At the r2SCAN level, B2LaNi2 (C2/c) shows a nearest neighbours (B–B) of 1.77 Å, a nearest neighbours (Ni–B) of 2.04 Å and a nearest neighbours (La–B) of 2.81 Å.